First-principles data

r²SCAN ΔSCF on r²SCAN+rVV10 geometries predicts that a C atom (in CH3; bonded to 3 H, and to 3 Ta of the surface) of reacted SiMe3Cl (split into C2H6Si (on Ta), CH3 (on Ta) and Cl (on Ta)) on bare θ-TaN(0001), ending in Ta (coverage 1.12 per nm²) (remark: its lab check passed, but had no case like this; the surface is metastable, as it has a lower form; other products may be lower) has a C 1s binding energy (referenced to the Fermi level, calibrated to one measured line) of 284.35 eV.
PBE0-D3(BJ)/SMD//B3LYP-D4 gives the aqueous cleavage of the Al-N bond of AlCl2(H2O)-NHAl(OH)2(H2O) (a cluster model of AlN) by H2O2 (keeping its O-O bond) (plus 3 explicit H2O, etchant conc. 1 M, route beginning with attachment of the incoming group to the metal) (remark: this method missed its lab check; the metal has fewer neighbors than in many solids, so may react far more easily than its film; the metal may hold too few waters; ωB97M-V's barriers on metals are below measured ones; forms with a further bridge, which can be much lower, were left out) an activation free energy at 25 °C (largest rise from the reactants or any earlier minimum) of 81.5 kJ mol⁻¹ and a log10 of the Eyring rate constant per bond (s⁻¹) at 25 °C and 1 M etchant of -1.5.
harmonic transition-state theory on r²SCAN+rVV10//rev-vdW-DF2 gives the reaction CH3CH(CH3)OH* → CH3CH(CH2)OH* + H* on Ru(0001) precovered with 1.3 hfac per nm² (1.59 nm² cell, hfac: hexafluoroacetylacetonate) (remark: the same calculation in rev-vdW-DF2 missed its lab check on clean surfaces' barriers; may be too fast, as any rise to the separated fragments isn't counted) a log10 of the rate constant of the forward reaction in s⁻¹ at 200 °C of 7.2, a log10 of the rate constant of the forward reaction in s⁻¹ at 300 °C of 8.0 and a log10 of the rate constant of the forward reaction in s⁻¹ at 400 °C of 8.6.
r²SCAN ΔSCF on r²SCAN+rVV10 geometries gives a surface Ti atom (bonded to H and 9 Ti, and to O of the adsorbate; 0.1 Å above the adsorbate-free surface's top heavy atom; one of 2 alike) beside reacted iPrOH (split into C3H7O (on Ti) and H (on Ti)) on bare Ti(0001) surface (adsorption density 0.84 nm⁻²) (remark: its lab check passed, but had no case like this; other products may be lower) a Ti 2p3/2 binding energy (referenced to the Fermi level, calibrated to one measured line) of 453.91 eV, a Ti 2p3/2 relative binding energy (substrate line set to zero) of 0.18 eV, an initial-state term of ΔEB(Ti 2p3/2) relative to the substrate line of 0.37 eV and a final-state component of the Ti 2p3/2 CLS (referenced to the substrate line) of -0.19 eV.
r²SCAN predicts that an O atom (bonded to 1 In, 1 Ga and 2 Zn at 1.89 to 2.46 Å) in In-Ga-Zn oxide (amorphous, 2:1:2 metal atomic ratio) (pristine, quenched model 6) (remark: such values missed their lab check; a learned potential made the glass) has a C_Q(¹⁷O) of -2.19 MHz and a ηQ of 0.86.
ωB97M-V/C-PCM//B3LYP-D4 predicts that aqueous-phase scission of the zirconium–oxygen bond in Zr(OH)3-OZr(OH)3 (a molecular model for ZrO2) by the F⁻ ion (plus 3 explicit H2O, etchant conc. 1 M, route beginning with attachment of the incoming group to the metal) (remark: this method missed its lab check; includes the metal's uptake of water; the metal may hold too few waters; forms with a further bridge, which can be much lower, were left out) has a free energy of the pre-reaction complex with respect to the isolated reactants at 25 °C of -83.2 kJ mol⁻¹, a G_rel of the 1st TS (forming Zr–F bond, 25 °C, zero at separated reactants) of -74.5 kJ mol⁻¹, a Gibbs energy with respect to the infinitely separated reactants of the intermediate with the bond intact and a new group other than water coordinated to the metal at 25 °C of -166.6 kJ mol⁻¹ and a ΔG_TS2 relative to the free reactants (Zr-O breaking, T = 25 °C) of -103.5 kJ mol⁻¹.
PBEsol on rescaled r²SCAN geometries predicts that a free-standing 1.21 nm thick (010) film of PdSi [Pnma] (7 atomic layers, 300 K, current along [100]) (remark: not checked against measurements) has a ballistic electrical conductance per unit transverse length of 8.84 G₀/nm, a ballistic electrical conductance divided by cross-section area of 0.571 ×10¹⁵ S/m², an area-normalized ballistic conductance relative to bulk of 0.944 and a relative conductivity σ/σ_bulk (constant-τ approximation, same τ for both) of 0.626.
r²SCAN+rVV10 predicts that Zn-alloyed rock-salt CaO containing 1 Zn in place of Ca per 16 formula units (relaxed to zero stress, I4mm symmetry) (remark: not checked against measurements; functionals give different space groups) has a fraction of O character at the top of the valence band of 0.98 and a Ca weight at the conduction band minimum (CBM) of 0.96.
DLPNO-CCSD(T)/CBS//B3LYP-D4 plus ωB97M-V/SMD solvation predicts that SiH2(OH)-SiH3 + H2O2 + F⁻ in water, oxidation at the Si-Si bond (cluster model of silicon) (3 more explicit waters, c(etchant) = 1 mol/L, etchant preassembled, oxidation in multiple steps) (remark: this method missed its lab check; the vibrations don't confirm a saddle) has a free energy of TS1 (Si–O formation with H transfer) relative to the isolated reactants at 25 °C of 57.4 kJ mol⁻¹.
DD-PBE0 on HSE06 geometries gives Sc_Hf-C_O in ordered Hf0.5Zr0.5O2 [#7] (polar orthorhombic phase, Hf and Zr in alternate (001) planes, charge 0, spin 1/2, on the O site with 2 Hf and 1 Zr at a mean 2.11 Å, about C1 symmetry, nucleus: O with 2 Zr at 2.12 to 2.25 Å, 1 Sc at 2.14 Å and 1 Hf at 2.21 Å, 2.75 Å from the atom with the most spin) (remark: this charge is never the stable one) an isotropic hyperfine parameter a for ¹⁷O of -14.2 MHz, an anisotropic part b of the ¹⁷O hyperfine interaction (A∥ = a_iso + 2b) of -4.86 MHz, a CQ(¹⁷O) of -1.13 MHz and a site spin magnetisation (Voronoi-cell integration) of 0.033 electrons.
HSE06 on r²SCAN geometries gives an O atom (bonded to 3 Ga; 3.95 Å from the defect) at an O vacancy (charge +2; the missing O was bonded to 2 Ga and 1 Zn; nearest metals Ga at 1.6 Å, Ga at 2.4 Å, Zn at 2.7 Å, Ga at 3.0 Å and Ga at 3.5 Å) in In-Ga-Zn oxide (amorphous, 1:4:1 metal atomic ratio) (remark: such values missed their lab check; a learned potential made the glass; includes a lasting rearrangement of the glass) a C_Q(¹⁷O) of 6.09 MHz.
RPBE//r²SCAN+rVV10 gives the reaction NH3(g) + CH3* → NH2* + CH4(g) (exchange with a surface group; the molecule's H atom bonds to the surface group's C atom, and the rest of the molecule stays on the surface) at a surface Ga atom on otherwise unpassivated GaN(10-10) surface (H on an adjacent N, 1.32 nm² surface cell) (remark: not checked against measurements; a higher saddle may lie on the way; the barrier may be largely the molecule's release from another site; the saddle covers only a later part of the step) an activation energy from the adsorbed state of 1.49 eV and a transition-state energy relative to the separated reactants of 0.49 eV.
HSE06 on r²SCAN geometries gives an O atom (bonded to 1 In and 3 Zn; 4.00 Å from the defect) at an O vacancy holding two H (charge 0; as two H on metals; the missing O was bonded to 1 In and 3 Zn; nearest metals Zn at 1.9 Å, Zn at 2.0 Å, In at 2.1 Å, Zn at 2.7 Å and Zn at 2.9 Å) in indium zinc oxide (amorphous, 1 In per 2 Zn) (remark: such values missed their lab check; a learned potential made the glass) a C_Q(¹⁷O) of -4.49 MHz.
r²SCAN on r²SCAN+rVV10 geometries predicts that a Mo atom (in Cl4Mo; bonded to 4 Cl, and to 4 Pd of the surface) of the adsorbed product of the step MoCl5 → MoCl4* + Cl* on bare Pd(111) surface (adsorption density 0.95 nm⁻²) (remark: may be in another magnetic state; the product may have lower forms; may include a change of magnetic state) has a final-state partial charge on Mo from Bader analysis, including the charge of the core hole of 1.15 e, a Mo atomic spin moment (core-hole state) of 1.92 μB and an adsorbate's uptake of Bader electrons in response to core ionisation (overstates the charge transfer) of 1.23.
ωB97X-D3(BJ) predicts that the gas-phase ligand exchange CuCl + Si(CH3)3(N(CH3)2) → Cu(N(CH3)2) + SiCl(CH3)3 has a reacting Cu-Cl bond length in reactant 1 of 2.08 Å, a Mayer bond order of the first reactant's reacting copper–chlorine bond of 0.94, a Hirshfeld charge q_Cu in reactant 1 of 0.42 e, a length of the reacting Si–N bond in the second reactant of 1.74 Å, a Mayer bond order of the second reactant's reacting silicon–nitrogen bond of 1.07 and a silicon partial charge in reactant 2 (Hirshfeld scheme) of 0.41 e.
PBEsol predicts that TiO2 in the anatase structure with O-site substitution of 1 S per 16 f.u. (stress-free, space group P1, the ideal anatase cell's axes a ≤ b, single domain at 0 K and fixed strain) (remark: the same calculation in r2SCAN+rVV10 missed its lab check; functionals give different space groups; seems to include a switch that may be irreversible; the cell is polar, so this may be a frozen ferroelectric's response) has a differential permittivity along b averaged over fields from −1 to +1 MV/cm of 95.1, an induced polarization along b at 1 MV/cm (stiffer sense) of 6.36 μC cm⁻², a stored energy density U under an electric field of 1 MV/cm in the less polarizable sense along b of 3.09 J/cm³, a ΔPb from 0 to 1 MV/cm (E ∥ b, softer sense) of 10.31 μC cm⁻² and an energy stored per unit volume in a 1 MV/cm field along the softer of the ±b directions of 3.23 J/cm³.